cubic BN, Mn substituting for B, charge +1, spin 1/2, about D2d symmetry, nucleus: B with 4 N at 1.54 to 1.57 Å, 2.61 Å from the atom with the most spin, mean of 4 alike by r2SCAN on HSE06 geometries (remark: in a test radical the isotropic part was over 25% off the all-electron value) → isotropic component of the boron-11 hyperfine interaction 15.4 MHz, ¹¹B anisotropic hyperfine constant b (A∥ = a + 2b) 2.15 MHz